Simulation summary

tetragonal Al1 Nb2 V3 [P4/mmm, tetragonal] by DFT-r2SCAN => density 6.628 g/cm³, mean distance to the nearest neighbour 2.697 Å, lattice constant a 3.205 Å, lattice constant c 8.915 Å, mean distance from the Nb site to its 14 nearest neighbours 2.900 Å
monoclinic Br1 Cl3 O2 Re2 [C2, monoclinic] by r2SCAN+rVV10 => density 6.340 g/cm³, mean distance to the nearest neighbour 2.154 Å, lattice constant a 5.253 Å, lattice constant b 11.21 Å, lattice constant c 5.256 Å, β of the conventional cell 90.04 °
tetragonal O1 P1 Pt1 Y1 [P4/nmm, tetragonal] by DFT-PBEsol => density 8.757 g/cm³, mean distance to the nearest neighbour 2.327 Å, lattice constant a 4.061 Å, lattice constant c 7.612 Å, mean distance from the Y site to its 4 nearest neighbours 2.262 Å
tetragonal Sn4 Te5 Zn1 [I4/mmm, tetragonal] by DFT-r2SCAN => density 6.349 g/cm³, mean distance to the nearest neighbour 2.976 Å, lattice constant a 4.462 Å, lattice constant c 30.96 Å, mean distance from the Zn site to its 6 nearest neighbours 3.041 Å